DFT results

Within r2SCAN+U+rVV10, FeCu2Br4 [No. 121] is found to have a nearest-neighbour bond length d(Cu–Br) of 2.47 angstrom and a nearest-neighbour bond length d(Fe–Br) of 2.48 angstrom.
Within r2SCAN+rVV10, Ac2BaI8 [No. 12] is found to have a nearest-neighbour bond length d(Ac–I) of 3.31 angstrom and a nearest-neighbour bond length d(Ba–I) of 3.38 angstrom.
Ag2MnF5 [C2/c] was studied in r2SCAN+U, where its nearest-neighbour bond length d(Mn–F) equals 1.85 angstrom and its nearest-neighbour bond length d(Ag–F) equals 2.39 angstrom.
Rb3ZrS3 [C2/m] was studied in r2SCAN+rVV10, where its nearest-neighbour bond length d(Zr–S) equals 2.42 angstrom and its nearest-neighbour bond length d(Rb–S) equals 3.13 angstrom.
Within r²SCAN, Pt3NiY2Si4 [No. 115] is found to have a nearest-neighbour bond length d(Ni–Si) of 2.41 angstrom, a nearest-neighbour bond length d(Pt–Si) of 2.41 angstrom and a nearest-neighbour bond length d(Y–Si) of 3.13 angstrom.
Within r²SCAN, Au3Cu12Pt [No. 123] is found to have a NN Cu–Cu separation of 2.59 angstrom, a nearest-neighbour bond length d(Pt–Cu) of 2.59 angstrom and a nearest-neighbour bond length d(Cu–Au) of 2.64 angstrom.
Within r²SCAN, Ga3Au4MgBa2 [No. 115] is found to have a nearest-neighbour bond length d(Au–Ga) of 2.65 angstrom, a nearest-neighbour bond length d(Mg–Au) of 2.72 angstrom and a nearest-neighbour bond length d(Ba–Au) of 3.48 angstrom.
Within r2SCAN+rVV10, La6Ge2AsTe3 [No. 12] is found to have a nearest-neighbour bond length d(La–Ge) of 3.04 angstrom, a nearest-neighbour bond length d(La–As) of 3.08 angstrom and a nearest-neighbour bond length d(La–Te) of 3.29 angstrom.
Au3YCa [No. 63] was studied in r²SCAN, where its NN Au–Au separation equals 2.69 angstrom, its nearest-neighbour bond length d(Ca–Au) equals 2.96 angstrom and its nearest-neighbour bond length d(Y–Au) equals 3.13 angstrom.
Ga3AuY2 [No. 8] was studied in r²SCAN, where its NN Ga–Ga separation equals 2.55 angstrom, its nearest-neighbour bond length d(Au–Ga) equals 2.58 angstrom, its nearest-neighbour bond length d(Y–Ga) equals 3.05 angstrom and its nearest-neighbour bond length d(Y–Au) equals 3.08 angstrom.
Within r²SCAN, Ga4Ir3Ni [No. 139] is found to have a nearest-neighbour bond length d(Ir–Ga) of 2.56 angstrom and a nearest-neighbour bond length d(Ni–Ga) of 2.60 angstrom.
Au3K3Cs4O2 [No. 71] was studied in r²SCAN, where its nearest-neighbour bond length d(K–O) equals 2.64 angstrom, its nearest-neighbour bond length d(Cs–O) equals 2.76 angstrom and its nearest-neighbour bond length d(Cs–Au) equals 3.65 angstrom.